Computed values

A (001) slab of Ce2LiKO5 [#140] was studied in r2SCAN (remark: may be polar), where its specific surface energy equals 1.79 J/m^2.
A (001) slab of Be2AsN3 [#36] was studied in r2SCAN (remark: may be polar), where its specific surface energy equals 2.13 J/m^2.